Computed values

gas-phase protolysis of the rhodium amidinate Rh(Me-amd)(CO)2 by HI to give RhI(CO)2 + HMe-amd, HMe-amd: N,N'-dimethylacetamidine, Me-amd: N,N'-dimethylacetamidinate
functional: ωB97M-V//ωB97X-D3(BJ)
remark: this method missed its lab check on transition metals' reaction enthalpies
Gibbs energy of reaction at 100 °C and 1 bar: -2.4 kJ/mol
Gibbs energy of reaction at 200 °C and 1 bar: -7.9 kJ/mol
Gibbs energy of reaction at 300 °C and 1 bar: -13.5 kJ/mol
Gibbs energy of reaction at 400 °C and 1 bar: -19.0 kJ/mol